compound  system  functional  remark  result
amorphous HfO2 with 6.7 OH per nm²  reaction O-H* + HfCl4 → O-HfCl3* + HCl at a full inhibitor layer of CF3C2H4SH (bound by CF3C2H4SH + OH* → C3H4SF3* + H2O; 3.3 per nm²), 1.19 nm² cell, gas at 10 Pa  transition-state theory on r2SCAN+rVV10  not checked against measurements; an unconfirmed saddle; one patch of a glass that a learned potential made; with estimated vibrations  log10 of the frequency factor for reaction of the adsorbed molecule in s⁻¹ at 250 °C 13.1; log10 of the surface reaction rate constant relative to the adsorbed state, k in s⁻¹, T = 250 °C 8.0; log10(k_rev/s⁻¹) at 250 °C 10.3; log10 of the reaction probability per surface collision at 250 °C 0.0
bare Cu(111) surface  reaction [C6H4N3]* + Ru(tmm)(CO)3 → [C6H4N3]Ru(tmm)(CO)2* + CO (Ru(tmm)(CO)3 = tricarbonyl(trimethylenemethane)ruthenium) at a full inhibitor layer of benzotriazole (bound by benzotriazole → C6H4N3* + ½ H2; 4.7 per nm²), 1.48 nm² cell, gas at 10 Pa  transition-state theory on r2SCAN+rVV10  not checked against measurements; from a constrained structure, not a true saddle; with estimated vibrations  log10 of the frequency factor for reaction of the adsorbed molecule in s⁻¹ at 250 °C 12.6; log10 of the surface reaction rate constant relative to the adsorbed state, k in s⁻¹, T = 250 °C -29.5
bare W(110)  reaction AlMe3 → AlMe2* + Me* (AlMe3 = trimethylaluminium) at a full inhibitor layer of butanethiol (bound by BuSH → C4H9S* + ½ H2; 6.1 per nm²), 1.48 nm² cell, gas at 10 Pa  transition-state theory on r2SCAN+rVV10  not checked against measurements; a higher saddle may lie on the way; from a constrained structure, not a true saddle; the inhibitors move aside, over an unknown barrier; the top is only an upper limit; the top may be a constrained point on the way into the layer; with estimated vibrations  log10 of the frequency factor for reaction of the adsorbed molecule in s⁻¹ at 250 °C 9.7
bare Ru(0001) surface  reaction Ru(tmm)(CO)3 → C7H5O3Ru* + H* (by C-H scission; Ru(tmm)(CO)3 = tricarbonyl(trimethylenemethane)ruthenium) at a full inhibitor layer of phenylphosphonic acid (bound by PhPO3H2 → PC6H6O3* + ½ H2; 1.9 per nm²), 1.57 nm² cell, gas at 10 Pa  transition-state theory on r2SCAN+rVV10  not checked against measurements; from a constrained structure, not a true saddle; the inhibitors move aside, over an unknown barrier; the top is only an upper limit; the top may be a constrained point on the way into the layer; with estimated vibrations  log10 of the frequency factor for reaction of the adsorbed molecule in s⁻¹ at 250 °C 12.5
TiN(111), with a full layer of O in the places of the next N, and H on one O in three, carrying the product of O-H* + MoCp2H2 → O-MoH(C5H5)2* + H2  reaction MoH(C5H5)2* + H2 → MoH2(C5H5)* + CpH, 0.93 nm² cell, gas at 10 Pa  transition-state theory on r2SCAN+rVV10  not checked against measurements; from a constrained structure, not a true saddle; the precursor's own reaction is doubtful; the reference surface relaxed to a lower form; with estimated vibrations  log10 of the frequency factor for reaction of the adsorbed molecule in s⁻¹ at 250 °C 11.1; log10 of the surface reaction rate constant relative to the adsorbed state, k in s⁻¹, T = 250 °C -0.1